When monoclinic Ge4Sn2S4TeSe [No. 8] ((001) in-plane biaxial strain of -0.5%) is calculated with DFT-r2SCAN (remark: doubtful: it relaxed to a cell whose proportions differ from the given one's by over 8%), the E_strained − E_unstrained is 0.232 meV atom⁻¹ and the average of the two in-plane principal stresses (tension taken as positive) is -0.303 GPa.